First-principles data

α-cristobalite SiO2(101) with 4.9 single silanols per nm², reaction O-SiH2Me* + H2O → O-SiHMe(OH)* + H2 (co-reactant's ligand exchange; following O-H* + SiH3Me → O-SiH2Me* + H2; the grafted Si is bonded to one O of the surface), 1.63 nm² cell by r²SCAN+rVV10 → energy of the slab's highest occupied state with respect to vacuum after reaction and desorption of any gaseous byproduct -7.84 eV, lowest unoccupied eigenvalue of the final-state slab (E$_{vac}$ = 0, any gas-phase product removed) -1.41 eV, outward dipole moment change Δμ per cell after the reaction step, relative to the surface before it, excluding any gas-phase product 0.02 e Å
β-Si$_3$N$_4$(0001) with respective NH$_2$ and NH surface densities of 6.0 and 6.0 nm⁻², reaction N-H* + ZnMe2 → N-ZnMe* + CH4 (first ligand exchange), cell area 1.50 nm² by r²SCAN+rVV10 → highest occupied orbital energy E$_{HOMO}$ of the unreacted slab (vacuum level at zero) -4.24 eV, lowest unoccupied energy level of the starting slab with respect to vacuum -0.55 eV, transition-state shift in the cell's outward dipole with respect to the surface before the reaction step -0.49 e Å